Simulation summary

At the PBEsol level, Zr2Pt2GaP (I-42d) (remark: doubtful) shows a static dielectric constant of 21.5.
According to PBEsol, Ga5In2P7 (I-4m2, #119) (remark: doubtful) has a static dielectric constant of 13.3.
According to r²SCAN, Sc2SrS4 (I422, #97) (cell parameters taken from SrAl2S4) has a static dielectric constant of 10.5.
At the PBEsol level, MgCN2 (R-3m, #166) (+2.25% shear deformation between [11-20] and [1-100]) shows a static dielectric constant of 8.5.